Computed values

* BaLaCo<sub>2</sub>O<sub>6</sub> (space group #123), spins alternating (001) planes: r2SCAN density of states within about 0.2 eV of the Fermi energy 0.671 states/eV per atom
* VMoS<sub>4</sub> (space group #12): PBE density of states within about 0.2 eV of the Fermi energy 0.553 states/eV per atom
* Fe<sub>2</sub>RuNi (space group #166), on the lattice of Fe2CoNi: vdW-DF-cx density of states within about 0.2 eV of the Fermi energy 1.381 states/eV per atom, mean Fermi velocity ⟨v<sub>F</sub>⟩ 2.881 10⁵ m/s, spin polarisation of the electronic states near the Fermi level 4.50 %, maximum atom-resolved spin moment 1.500 Bohr magnetons
* Li<sub>2</sub>AuGa (space group #216): r2SCAN+rVV10 density of states within about 0.2 eV of the Fermi energy 0.280 states/eV per atom, mean Fermi velocity ⟨v<sub>F</sub>⟩ 10.92 10⁵ m/s
* Ge2Ga2Te5 (space group P-3m1), +3% biaxial strain in the (0001) plane, other dimensions held: LDA density of states within about 0.2 eV of the Fermi energy 0.374 states/eV per atom
* Ni2In-type FeNiGe: PBEsol (remark: not the ground state) density of states within about 0.2 eV of the Fermi energy 1.058 states/eV per atom, spin polarisation of the electronic states near the Fermi level -52.68 %, maximum atom-resolved spin moment 2.075 Bohr magnetons
* ordered Ba<sub>0.5</sub>Sr<sub>0.5</sub>O (space group #166), on the lattice of BaHgO2: PBEsol density of states within about 0.2 eV of the Fermi energy 0.844 states/eV per atom, mean Fermi velocity ⟨v<sub>F</sub>⟩ 1.583 10⁵ m/s, elastic stiffness c11 81.73 GPa, elastic stiffness c12 43.91 GPa, elastic stiffness c13 67.62 GPa, elastic stiffness c33 136.1 GPa
* PtCu (space group #123): PBEsol (remark: doubtful) density of states within about 0.2 eV of the Fermi energy 0.886 states/eV per atom
* HfN (space group F-43m), +2.4% biaxial strain in the (001) plane, other dimensions held: PBE density of states within about 0.2 eV of the Fermi energy 0.340 states/eV per atom, mean Fermi velocity ⟨v<sub>F</sub>⟩ 7.189 10⁵ m/s, E<sub>strain</sub> 22.02 meV atom⁻¹, average in-plane stress (σ<sub>xx</sub> + σ<sub>yy</sub>)/2 (tensile > 0) 9.618 GPa
* rammelsbergite (NiAs<sub>2</sub>) (space group #58), +2.4% biaxial strain in the (001) plane: PBE density of states within about 0.2 eV of the Fermi energy 0.439 states/eV per atom, E<sub>strain</sub> 10.89 meV atom⁻¹, average in-plane stress (σ<sub>xx</sub> + σ<sub>yy</sub>)/2 (tensile > 0) 3.960 GPa
* PtSi<sub>4</sub> (space group #125), -4.5% uniaxial strain along [100]: WC (remark: doubtful: the k-mesh, or the interpolation on it, may be too coarse) density of states within about 0.2 eV of the Fermi energy 0.302 states/eV per atom
* ZnGeO<sub>3</sub> (space group #160), on the lattice of ZnSiO3: PBE+D3(BJ) density of states within about 0.2 eV of the Fermi energy 0.149 states/eV per atom
* Sc3AlN (space group Pm-3m): LDA density of states within about 0.2 eV of the Fermi energy 0.437 states/eV per atom, G<sub>VRH</sub> 96.61 GPa, modulus of elasticity (Hill average) 230.4 GPa, elastic stiffness c11 263.6 GPa, elastic stiffness c12 55.53 GPa, elastic stiffness c44 91.96 GPa [measured: Young's modulus 249 GPa (cubic)]
* AuPb<sub>4</sub> (space group #68), on the lattice of AuSn4: PBEsol+D3(BJ) density of states within about 0.2 eV of the Fermi energy 0.463 states/eV per atom
* MgPt<sub>3</sub>N<sub>3</sub>F<sub>3</sub> (space group #6): LDA density of states within about 0.2 eV of the Fermi energy 0.313 states/eV per atom
* SbNbAs2Cl2 (space group P3m1): LDA density of states within about 0.2 eV of the Fermi energy 0.702 states/eV per atom
* CdSnHg2Se4 (space group Pmmm): vdW-DF-cx (remark: doubtful: the k-mesh, or the interpolation on it, may be too coarse) density of states within about 0.2 eV of the Fermi energy 0.190 states/eV per atom
* NbSn<sub>2</sub>S<sub>6</sub> (space group #164), on the lattice of VSn2S6: PBEsol density of states within about 0.2 eV of the Fermi energy 0.257 states/eV per atom
* PbGeCS (space group #156): PBEsol+D3(BJ) (remark: doubtful) density of states within about 0.2 eV of the Fermi energy 0.095 states/eV per atom
* Ta<sub>2</sub>NbW<sub>2</sub>C<sub>5</sub> (space group #166), at 5 GPa: PBE density of states within about 0.2 eV of the Fermi energy 0.327 states/eV per atom
* B2 YZn (space group #221): PBE density of states within about 0.2 eV of the Fermi energy 1.135 states/eV per atom, mean Fermi velocity ⟨v<sub>F</sub>⟩ 3.038 10⁵ m/s
* Ti<sub>2</sub>HgC<sub>2</sub> (space group #99), +0.75% uniaxial strain along [110]: PBE density of states within about 0.2 eV of the Fermi energy 0.301 states/eV per atom, E<sub>strain</sub> 0.663 meV atom⁻¹, uniaxial normal stress (compression negative) 1.649 GPa
* VNiSi (space group F-43m): PBE density of states within about 0.2 eV of the Fermi energy 1.321 states/eV per atom, mean Fermi velocity ⟨v<sub>F</sub>⟩ 1.356 10⁵ m/s, spin polarisation of the electronic states near the Fermi level 83.67 %, maximum atom-resolved spin moment 0.809 Bohr magnetons
* IrCoNiAl<sub>3</sub> (space group #156): PBE density of states within about 0.2 eV of the Fermi energy 0.615 states/eV per atom, spin polarisation of the electronic states near the Fermi level -7.91 %, maximum atom-resolved spin moment 0.361 Bohr magnetons